crystal; space group; system; method; remark; surface energy [J/m²]
tetragonal Ti₂Nb₂CN₃; P4/mmm, #123; (110)-oriented surface, 4.3 Å thin film; HSE06; doubtful: it includes the strain energy of another functional's geometry; 1.46
tetragonal YCu₄P₂; P4₂/mnm, #136; (001)-oriented surface, 7.5 Å thin film; PET-OMat-S (machine-learned potential); -; 1.16
tetragonal FeCo₂Pt; P4mm, #99; (110)-oriented surface, 5.6 Å thin film; HSE06; doubtful: it includes the strain energy of another functional's geometry; 1.89
trigonal MgCuS₂; P3m1, #156; (112̄0)-oriented surface, 7.6 Å thin film; PET-MAD-S 1.6 (machine-learned potential); -; 0.51
Y3PtAu2In3; P-62m; (10-10) surface, 13.3 Å film; MACE-MPA-0 (machine-learned potential); -; 1.06
rhombohedral BaCuZn₂; R3̄m, #166; (112̄0)-oriented surface, 8.5 Å thin film; HSE06; doubtful: it includes the strain energy of another functional's geometry; 0.67
Pt2CuGa; I4/mmm; (100) surface, 4.0 Å film; HSE06; doubtful: it includes the strain energy of another functional's geometry; 1.73
tetragonal Sc₄Rh₃Cu; P4/mmm, #123; (110)-oriented surface, 11.2 Å thin film; PBEsol; -; 1.68